Calculated properties

cubic Cd₃Te₂Cl₂ (No. 199) by r²SCAN+D4 -> energy of formation -0.84 eV per atom
tetragonal KCu₂Sb₂ (No. 139) by r²SCAN+rVV10 -> density 5.88 g/cm³, cohesive energy 3.13 eV/atom, states at Fermi level 0.248 per eV per atom